Calculated properties

We ran DFT (r2SCAN) on copper niobium selenide (Cu2Nb3Se6) (No. 36) and found that its calculated Eg is 0.00 eV.

We ran r2SCAN+rVV10 on Na2SmYTe4 (P2/m) (remark: 4f levels left out) and found that its calculated Eg is 1.41 eV.

We ran hybrid DFT (HSE06) on francium lithium yttrium iodide (Fr2LiYI6) (No. 225) and found that its calculated Eg is 4.00 eV.

When barium cerium protactinium phosphide (Ba3Ce2PaP6) (No. 12) is calculated with hybrid DFT (HSE06), the calculated Eg is 0.00 eV.

We ran hybrid DFT (HSE06) on potassium platinum oxide (KPt3O6) (No. 65) and found that its calculated Eg is 0.00 eV.

We ran hybrid DFT (HSE06) on potassium gallium antimonide (KGaSb) (No. 59) and found that its calculated Eg is 0.00 eV.

When BaHfS3 (barium hafnium sulfide) (No. 221) is calculated with hybrid DFT (HSE06), the calculated Eg is 1.44 eV.

When YMn2AlO2(BO3)2 (No. 7) is calculated with hybrid DFT (HSE06), the calculated Eg is 4.17 eV.

We ran hybrid DFT (HSE06) on MnIn2Se2S2 (No. 160) and found that its calculated Eg is 0.52 eV.

We ran r2SCAN+rVV10 on potassium palladium indium chloride (KPdInCl6) (No. 149) and found that its calculated Eg is 1.52 eV.

When calcium lanthanum protactinium sulfide (Ca2LaPaS6) (No. 146) is calculated with hybrid DFT (HSE06), the calculated Eg is 3.36 eV.

When the Ni-Hf-Sn compound Ni2HfSn (No. 194) is calculated with hybrid DFT (HSE06), the calculated Eg is 0.00 eV. In experiments on Ni2HfSn (Heusler, Fm-3m), the band gap is 0 eV (a metal, no gap).

We ran DFT (r2SCAN) on Sc3ZrCo8 (R3m) and found that its calculated Eg is 0.00 eV.

When hafnium nickel phosphide (HfNi5P2) (No. 71) is calculated with DFT (r2SCAN), the calculated Eg is 0.00 eV.

When PaGeMoO6 (No. 163) is calculated with r2SCAN+U, the calculated Eg is 2.45 eV.

When rubidium lanthanum yttrium sulfide (Rb2LaYS4) (No. 10) is calculated with r2SCAN+rVV10, the calculated Eg is 2.73 eV.

When K2PbF6 (P-3m1) is calculated with hybrid DFT (HSE06), the calculated Eg is 5.52 eV.

We ran GW (G0W0@r2SCAN) on Ba3MgSb2O9 (P63/mmc) and found that its calculated Eg is 5.57 eV.

When Tl3Sr2USe6 (C2/m) is calculated with hybrid DFT (HSE06), the calculated Eg is 1.73 eV.

We ran hybrid DFT (HSE06) on CdThTeO6 (No. 163) and found that its calculated Eg is 4.60 eV.

We ran hybrid DFT (HSE06) on CaMg30CrO32 (P4/mmm) and found that its calculated Eg is 2.78 eV.

When Cu2AuF6 (P-1) is calculated with DFT (r2SCAN), the calculated Eg is 0.00 eV.

When WTe3 (P21/c) is calculated with hybrid DFT (HSE06), the calculated Eg is 0.20 eV.

When lithium promethium thulium selenide (Li4PmTm3Se8) (No. 166) is calculated with hybrid DFT (HSE06) (remark: 4f levels left out), the calculated Eg is 2.36 eV.